Calculated properties

Q: What does HSE12 give for neutral palladium on the lanthanum site (18-fold site) in hexagonal LaPdNi3B (lanthanum palladium nickel boride) (space group P6/mmm) (36-atom cell)?
A: The D(E) averaged from about 0.4 eV below to about 0.4 eV above EF is 0.201 states/eV per atom.

Q: What does r2SCAN+D3(BJ) give for monoclinic Ti3MoC4 (titanium molybdenum carbide) (space group C2/m)?
A: The mean atomic volume is 10.0 Å3/atom.

Task: estimate the PBEsol result for a neutral cerium vacancy defect in tetragonal CeCo2P2 (cerium cobalt phosphide) (space group I4/mmm) (25-atom cell, from the pure elements).
Answer: formation enthalpy 4.26 eV

Q: What does HSE06 give for the (010) surface of orthorhombic Rb2AgNbS4 (rubidium silver niobium sulfide) (space group Fddd) (16.9 Å film)?
A: The ionisation energy is 5.45 eV.

Q: What does PBEsol give for Li2ZnSiS2Te2 (space group C2)?
A: The bulk modulus K is 40 GPa.

Q: What does r2SCAN+SOC give for the (100) surface of Y3Ir (space group Pnma) (7.2 Å film)?
A: The D(E) averaged from about 0.2 eV below to about 0.2 eV above EF is 1.239 states/eV per atom.

Q: What does r2SCAN give for orthorhombic Hf-Au-In compound HfAuIn(001) (space group Cmcm) (8.4 Å film)?
A: The E_surf is 1.35 J m⁻².

Task: estimate the r2SCAN+SOC result for Ca2Pd3Zn (space group R-3m).
Answer: D(E) averaged from about 0.4 eV below to about 0.4 eV above EF 0.328 states/eV per atom

Task: estimate the r2SCAN result for trigonal RbNa5As2 (rubidium sodium arsenide) (space group P3m1).
Answer: mean atomic volume 28.5 Å3/atom

Q: What does HSE06+BSE give for tetragonal Hf2N2O (space group I4/mmm)?
A: The index of refraction n at a wavelength of 589 nm accounting for electron-hole attraction is 2.463.

Q: What does HSE06 give for hexagonal Y-Sc-Ir compound YScIr(10-10) (space group P-62m) (18.3 Å film) (remark: doubtful: it includes the strain energy of another functional's geometry)?
A: The E_surf is 1.13 J m⁻².

Task: estimate the HSE06 result for the (11-20) surface of Cs2K2HgSb2 (space group R-3m) (9.1 Å film).
Answer: average nearest-neighbour interatomic distance 3.236 Å, slab thickness between the outermost nuclei 6.905 Å and separation of the closest pair of atoms 2.663 Å